We ran RPBE//rev-vdW-DF2 on Ni(CH$_3$N(CH$_2$)CH$_2$CH$_2$N(CH$_3$)CH$_3$)(ads) on NiAl(110) (Al/Ni-terminated) (remark: the same calculation in rev-vdW-DF2 missed its lab check) and found that its formation energy relative to Ni(s), CH$_4$(g), NH$_3$(g) and H$_2$(g) is 8.21 eV. We ran RPBE//rev-vdW-DF2 on Co(CH$_3$CH(CH$_3$)NCHCNCH(CH$_3$)CH$_3$)/CoSi(100) (Co/Si-terminated) (remark: the same calculation in rev-vdW-DF2 missed its lab check) and found that its formation energy relative to Co(s), CH$_4$(g), NH$_3$(g) and H$_2$(g) is 9.57 eV. We ran r2SCAN on chlorine interstitial defect in amorphous In-Ga-Zn oxide of metal composition In:Ga:Zn = 1:3:2 (at a site where it rests at charge -1 as a chloride ion, with Cl bonded to Ga at 2.52 Å, Ga at 2.59 Å, Zn at 2.67 Å, Fermi level at the conduction band minimum, against ½Cl2) (remark: a learned potential made the glass; not checked against measurements; one site in one model) and found that its energy of formation for charge state -1 is -0.90 eV. We ran r2SCAN+rVV10//rev-vdW-DF2 on adsorbed Ru(C$_6$H$_6$) on Ru(10-15) (remark: the same calculation in rev-vdW-DF2 missed its lab check) and found that its E$_{form}$ (ref. Ru(s), CH$_4$(g), H$_2$(g)) is 4.60 eV. When oxygen vacancy (V_O) close to the interface between amorphous HfO$_2$ and amorphous In$_3$GaZn$_2$O$_8$ (interface 1, depth 4.0 Å into a-In$_3$GaZn$_2$O$_8$, CN(In) = 3, CN(Zn) = 1, Fermi energy at the a-In$_3$GaZn$_2$O$_8$ VBM, molecular O$_2$ as reference) is calculated with HISS (remark: one site in one model; the defect moves or rebonds away from this site; not converged with the cell's size; not checked against measurements), the formation energy for a defect charge of 0 is 3.19 eV. We ran HISS on interstitial N$_2$ in amorphous In-Ga-O (In:Ga = 1:1) (adjacent to a void, where the charge 0 state is an N$_2$ molecule with no metal bound to either N, Fermi energy at the conduction band edge, relative to gaseous N$_2$) (remark: a learned potential made the glass; not checked against measurements; without dispersion; one site in one model) and found that its energy of formation for charge state 0 is 0.86 eV. We ran optB88-vdW//rev-vdW-DF2 on SiHI$_2$ on Si-terminated TiSi(210) (b < c < a setting) (remark: the same calculation in rev-vdW-DF2 missed its lab check; a bond is so stretched that an adsorbate may be little more than its pieces; some starts fell apart, so it may be short-lived) and found that its formation energy taking HI(g), SiH$_4$(g) and H$_2$(g) as reference states is -3.41 eV. When CH2CNHC adsorbed on Ni(111) is calculated with rev-vdW-DF2 (remark: this method missed its lab check), the formation energy taking CH$_4$(g), NH$_3$(g) and H$_2$(g) as reference states is 4.25 eV. When SiCH3(ads) on TiSi2(021) (C49 structure, Si termination, a < c < b) is calculated with optB88-vdW//rev-vdW-DF2 (remark: the same calculation in rev-vdW-DF2 missed its lab check), the formation energy taking CH$_4$(g), SiH$_4$(g) and H$_2$(g) as reference states is -0.35 eV. When interstitial O$_2$ in a-InGaZnO with In:Ga:Zn = 1:3:6 (vs. gas-phase O$_2$, Fermi level set to the CB edge, site by a void, relaxed structure for q = 0: triplet O$_2$, zero metal coordination on each O) is calculated with DD-PBE0 (remark: a learned potential made the glass; not checked against measurements, and a related check on crystals missed; without dispersion; one site in one model), the energy of formation for charge state 0 is 0.37 eV, the energy of formation for charge state -1 is -0.38 eV and the energy of formation for charge state -2 is -1.53 eV. We ran optB88-vdW//rev-vdW-DF2 on adsorbed Mo(C$_2$H$_5$)I$_3$ on Mo(110) (remark: the same calculation in rev-vdW-DF2 missed its lab check; some starts fell apart, so it may be short-lived) and found that its formation energy relative to Mo(s), CH$_4$(g), HI(g) and H$_2$(g) is -5.51 eV. We ran HSE06 on nitrogen substituting for oxygen in amorphous InGaZnO$_4$ generated with a cooling rate of 3 K/ps (Fermi level at E$_c$, reference states 1/2 N$_2$ and 1/2 O$_2$, first shell of the O site before defect formation: Ga 1.85 Å, Zn 1.97 Å, Zn 2.14 Å, In 2.21 Å) (remark: a learned potential made the glass; not checked against measurements, and a related check on crystals missed; one site in one model; includes a lasting rearrangement of the glass) and found that its energy of formation for charge state +1 is 5.86 eV. When an interstitial O2 molecule in amorphous In-Ga-Zn oxide (In:Ga:Zn = 2:3:1) (at a site beside a void where it rests at charge 0 as a triplet O2 molecule, with O bonded to no metal, and O bonded to no metal, Fermi level at the conduction band minimum, against O2 gas) is calculated with HSE06 (relaxed in HSE06) (remark: a learned potential made the glass; not checked against measurements, and a related check on crystals missed; without dispersion; one site in one model; includes a lasting rearrangement of the glass), the energy of formation for charge state -1 is 0.47 eV. When oxygen interstitial defect in amorphous In-Ga-Zn oxide of metal composition In:Ga:Zn = 3:2:1 (at a site where it rests at charge 0 as a peroxide ion, with O bonded to In at 2.14 Å, In at 2.14 Å, and O bonded to Zn at 1.96 Å, In at 2.24 Å, Zn at 2.30 Å, Fermi level at the conduction band minimum, against ½O2) is calculated with DD-PBE0 (remark: a learned potential made the glass; not checked against measurements, and a related check on crystals missed; a single hole may be bound too weakly; one site in one model), the energy of formation for charge state -1 is -0.16 eV. We ran DD-PBE0 on a-In$_2$O$_3$:O_i (at a site where it rests at charge 0 as a peroxide ion, with O bonded to In at 2.17 Å, In at 2.46 Å, In at 2.46 Å, and O bonded to In at 2.12 Å, In at 2.22 Å, Fermi level at the conduction band minimum, against ½O2) (remark: a learned potential made the glass; not checked against measurements, and a related check on crystals missed; a single hole may be bound too weakly; one site in one model; includes a lasting rearrangement of the glass) and found that its energy of formation for charge state -1 is 0.70 eV. We ran RPBE//rev-vdW-DF2 on the SiCl$_2$N(CH$_3$)$_2$ adsorbate on the Ni/Si-terminated NiSi(111) facet (remark: the same calculation in rev-vdW-DF2 missed its lab check) and found that its formation energy referenced to gas-phase CH$_4$, NH$_3$, SiH$_4$, HCl and H$_2$ is 0.00 eV.